First-principles data

We ran DFT (r2SCAN) on TlBiO3 (R-3) and found that its share of Tl s in the valence edge is 39 %.

We ran r2SCAN+rVV10 on TlBaSe2 (I-42m) and found that its share of Tl s in the valence edge is 18 %.

When Tl2SnTeO6 (P-31c) is calculated with DFT (r2SCAN), the share of Tl s in the valence edge is 48 %.

We ran DFT (r2SCAN) on TlSbO3 (Fd-3m) and found that its share of Tl s in the valence edge is 43 %.

When Tl2LaBr5 (Pnma) is calculated with r2SCAN+rVV10, the share of Tl s in the valence edge is 32 %.

We ran r2SCAN+rVV10 on TlGdSe2 (R-3m) and found that its share of Tl s in the valence edge is 20 %.